Simulation summary

Within r2SCAN meta-GGA, Nb3YO6 (Cm) is found to have a K0 of 123 GPa. In2MnZnCu2O6 (Pm) was studied in r2SCAN+U, where its K0 equals 136 GPa. Within r2SCAN+U, Cu4SiO6 (C222) is found to have a K0 of 134 GPa. Cr4NbC3 (R-3m) was studied in r2SCAN meta-GGA, where its K0 equals 139 GPa.